First-principles data

| formula | space group | theory | remark | energy relative to the Immm order [meV/atom] |
|---|---|---|---|---|
| Ge3SiO8 | Cmmm, orthorhombic | r2SCAN | - | -2.914 |
| GeSi3O8 | Pmmm, orthorhombic | r2SCAN | doubtful: it includes the strain energy of another functional's geometry | 8.001 |